gaseous PbCl4⁺ (doublet, cation of: lead tetrachloride) was studied in ωB97X-D3(BJ), where its minimum Pb–Cl distance between central atom and ligand equals 2.299 Å, its longest Pb(center)–Cl(ligand) distance equals 2.453 Å, its minimum bond angle θ(Cl–Pb–Cl) equals 66 ° and its largest chlorine–lead–chlorine bond angle equals 126 °.